Computed values

r2SCAN run on AlV3 (No. 123) finished: average volume per atom = 14.2 A^3/atom